DFT results

- F-43m AgI(110) on I-42d CuInTe2(110): HSE06 (remark: not checked against measurements) valence band lineup (film measured from the substrate) -0.88 eV, conduction band lineup (film measured from the substrate) 0.56 eV
- SrZnF₄(101) on top of InGaN₂(010) [wurtzite (10-10)]: r²SCAN+rVV10 with HSE06 band edges valence band lineup (film measured from the substrate) -3.66 eV, conduction band lineup (film measured from the substrate) 2.40 eV
- PtO₂(110) on top of ZnCl₂(010): r²SCAN+rVV10 with HSE06 band edges valence band lineup (film measured from the substrate) 1.08 eV, conduction band lineup (film measured from the substrate) -2.37 eV
- PtO₂(110) on top of BaTe(100): r²SCAN+rVV10 with HSE06 band edges valence band lineup (film measured from the substrate) -0.08 eV, conduction band lineup (film measured from the substrate) -0.01 eV
- Bi₂SiO₅(100) on top of Cu₃NbSe₄(110): r²SCAN+rVV10 with HSE06 band edges valence band lineup (film measured from the substrate) -1.72 eV
- BeTe(110) on top of Ga₂AsP(100) [zincblende (110)], coincidence cell 3: r²SCAN+rVV10 with HSE06 band edges (remark: this method missed its lab check) valence band lineup (film measured from the substrate) -0.15 eV, conduction band lineup (film measured from the substrate) 0.47 eV
- Pc Ag2ZnSiS4(010) on I-42d CuInS2(101): r²SCAN+rVV10 with HSE06 band edges valence band lineup (film measured from the substrate) -1.03 eV, conduction band lineup (film measured from the substrate) 0.77 eV
- InP(110) on top of CuBr(110): r²SCAN+rVV10 (remark: not checked against measurements) valence band lineup (film measured from the substrate) -0.51 eV, conduction band lineup (film measured from the substrate) -0.33 eV
- HfGeO₄(001) on top of ferroelectric orthorhombic HfO₂(100): r²SCAN+rVV10 with HSE06 band edges valence band lineup (film measured from the substrate) -0.50 eV, conduction band lineup (film measured from the substrate) -0.29 eV
- R3c BiFeO3(11-20) on F-43m AlSb(110): r²SCAN+rVV10 with HSE06 band edges valence band lineup (film measured from the substrate) -2.26 eV, conduction band lineup (film measured from the substrate) -0.43 eV
- RbI(100) on top of c-BN(100): r²SCAN+rVV10 with HSE06 band edges valence band lineup (film measured from the substrate) -0.56 eV, conduction band lineup (film measured from the substrate) -1.75 eV
- ferroelectric orthorhombic HfO₂(110) on top of AlInP₂(100) [zincblende (110)]: r²SCAN+rVV10 with HSE06 band edges valence band lineup (film measured from the substrate) -3.39 eV, conduction band lineup (film measured from the substrate) 0.46 eV
- CaS(100) on top of tetragonal ZrO₂(001): r²SCAN+rVV10 with HSE06 band edges valence band lineup (film measured from the substrate) 2.88 eV, conduction band lineup (film measured from the substrate) 0.58 eV
- cubic CdS(110) on top of AlInAs₂(100) [zincblende (110)]: r²SCAN+rVV10 with HSE06 band edges (remark: not checked against measurements) valence band lineup (film measured from the substrate) -1.37 eV, conduction band lineup (film measured from the substrate) -0.65 eV
- Fd-3m Si(111) on R-3c NaNO3(0001): r²SCAN+rVV10 with HSE06 band edges valence band lineup (film measured from the substrate) 3.34 eV, conduction band lineup (film measured from the substrate) -0.68 eV
- F-43m ZnSe(100) on P-4m2 InGaAs2(001) [zincblende (100)], fit 3: r²SCAN+rVV10 (remark: not checked against measurements) valence band lineup (film measured from the substrate) -0.46 eV, conduction band lineup (film measured from the substrate) 1.08 eV
- Cu₂WS₄(001) on top of RuS₂(100): r²SCAN+rVV10 with HSE06 band edges valence band lineup (film measured from the substrate) -0.24 eV, conduction band lineup (film measured from the substrate) 0.31 eV
- P-62m SrAs(10-10) on R3m MoS2(0001): r²SCAN+rVV10 with HSE06 band edges valence band lineup (film measured from the substrate) 0.65 eV, conduction band lineup (film measured from the substrate) -0.19 eV
- F-43m CuBr(110) on P-4m2 AlInP2(112) [zincblende (110)], fit 2: r²SCAN+rVV10 with dielectric-dependent hybrid r²SCAN band edges (remark: not checked against measurements) valence band lineup (film measured from the substrate) -0.28 eV, conduction band lineup (film measured from the substrate) 0.03 eV
- P4/nmm AgLaOS(001) on Pmc21 InGaN2(100) [wurtzite (11-20)]: r²SCAN+rVV10 with HSE06 band edges valence band lineup (film measured from the substrate) -0.35 eV, conduction band lineup (film measured from the substrate) 0.45 eV
- BaCl₂(001) on top of In₆S₇(001): r²SCAN+rVV10 with HSE06 band edges valence band lineup (film measured from the substrate) -2.15 eV, conduction band lineup (film measured from the substrate) 3.40 eV
- MoO₃(100) on top of AgScSe₂(101̄4): r²SCAN+rVV10 with HSE06 band edges valence band lineup (film measured from the substrate) -2.86 eV, conduction band lineup (film measured from the substrate) -1.01 eV
- MgGeP₂(001) on top of AlInAs₂(001) [zincblende (100)]: r²SCAN+rVV10 (remark: not checked against measurements) valence band lineup (film measured from the substrate) -0.46 eV, conduction band lineup (film measured from the substrate) 0.10 eV
- SrO(100) on top of LaBO₃(101): r²SCAN+rVV10 with HSE06 band edges valence band lineup (film measured from the substrate) 1.08 eV, conduction band lineup (film measured from the substrate) -0.88 eV
- P21/c TaON(11-1) on F-43m AgI(100): r²SCAN+rVV10 with HSE06 band edges valence band lineup (film measured from the substrate) -1.57 eV, conduction band lineup (film measured from the substrate) -0.77 eV
- BiFeO₃(112̄0) on top of CeO₂(110): r²SCAN+rVV10 with HSE06 band edges valence band lineup (film measured from the substrate) 0.81 eV, conduction band lineup (film measured from the substrate) 0.71 eV
- AgInSe₂(110) on top of AgAlTe₂(110): r²SCAN+rVV10 with HSE06 band edges (remark: not checked against measurements) valence band lineup (film measured from the substrate) -0.31 eV, conduction band lineup (film measured from the substrate) -1.39 eV
- R-3m KLuS2(0001) on Cmcm Ta3N5(001): r²SCAN+rVV10 with HSE06 band edges valence band lineup (film measured from the substrate) 0.11 eV, conduction band lineup (film measured from the substrate) 1.16 eV
- P63/mmc WS2(0001) on F-43m GaAs(110): r²SCAN+rVV10 with HSE06 band edges valence band lineup (film measured from the substrate) -0.33 eV, conduction band lineup (film measured from the substrate) -0.13 eV
- Na₂Te(111) on top of rhombohedral LaAlO₃(0001): r²SCAN+rVV10 with HSE06 band edges valence band lineup (film measured from the substrate) 2.69 eV, conduction band lineup (film measured from the substrate) 0.16 eV
- Cm InGa3N4(010) [wurtzite (11-20)] on P-4m2 Ga2AsP(001) [zincblende (100)]: r²SCAN+rVV10 with HSE06 band edges valence band lineup (film measured from the substrate) -0.77 eV, conduction band lineup (film measured from the substrate) -0.34 eV
- GaSb(110) on top of SrGd₂O₄(001): r²SCAN+rVV10 with HSE06 band edges (remark: 4f levels left out) valence band lineup (film measured from the substrate) 2.95 eV, conduction band lineup (film measured from the substrate) -1.53 eV